Calculated properties

Compound & System & Theory & Remark & Result \\
\hline
amorphous TiO2 & one H2 molecule, at one cell's bottleneck, in a ring of 4 Ti and 4 O atoms, centred 1.83 Å from the nearest atom of the undisturbed glass, closest contact H to O 1.91 Å, at the transition state & r2SCAN+rVV10 & a learned potential made the glass; for the intact gas, which may also react with the glass & total Bader charge of the molecule 0.04 e; intramolecular bond distance 0.758 angstrom; largest shift in position of a host atom 0.42 angstrom; strain energy stored in the glass 0.53 eV \\
4H-SiC(0001), with one H on each top Si atom, after replacing 6.1 H per nm² by F & simulation cell with a 0.98 nm² cross-section parallel to the surface & r2SCAN+rVV10 & on the hexagonally stacked one of this polytype's two terraces & Q_Bader (mean) of added F bound to 1 Si -0.87 e; average F–Si distance for added F with 1 bonded Si neighbours 1.595 angstrom \\